Computed values

compound, functional, remark, energy of substitutional Mn relative to the lowest-energy Mn configuration there [eV], ΔE(Mn_Cu–V_Cu) vs. the lowest-energy Mn configuration there [eV], energy of interstitial or interstitialcy Mn above the most favourable Mn configuration there [eV]
manganese diffusion along the Σ5 (310)[001] symmetric tilt grain boundary in fcc copper, r²SCAN, this method missed its lab check, 0.00, 0.70, 0.28